DFT results

We ran LAK ΔSCF on r2SCAN geometries on the nearest metal to an H on metal at an O vacancy holding one H (charge -1; with two electrons trapped on metals) in low-density a-InGaZnO₄ (ρ = 4.75 g/cm³) (remark: not checked against measurements; a learned potential made the glass; most sites may ionize in a larger cell; some sites include a lasting rearrangement of the glass; most sites are probably less stable than at charge +1) and found that its Ga 2p XPS BE shift variability between sites where the probed atom is Ga (1 SD, n = 16) is 0.27 eV.